## Ti3PtAl2N in Fd-3m
DFT-r2SCAN results
average atomic basin volume of titanium from Bader analysis: 10.7 Å^3
average atomic basin volume of platinum from Bader analysis: 32.0 Å^3
average atomic basin volume of aluminum from Bader analysis: 9.7 Å^3
average atomic basin volume of nitrogen from Bader analysis: 12.2 Å^3

## MgMn2(BO3)2 in R3
r²SCAN+U results
pressure coefficient of the band gap dE_g/dP: -4.3 meV/GPa
calculated band-gap deformation potential dE_g/d ln V: 0.55 eV
calculated hydrostatic deformation potential of the lowest direct gap (dE/d ln V): -0.27 eV
normalized volume derivative of the magnetic moment, (V/M)(dM/dV): 0.10
B: 128 GPa

## Sc4MgAgIn2 in R-3m
DFT-r2SCAN results
L*: 77
CIELAB a* (+ red, − green): 0.00
b*: 4
chroma in the CIE L*a*b* colour space: 4

## Ti5H6 in Immm
DFT-r2SCAN results
mean atomic volume: 9.2 Å3/atom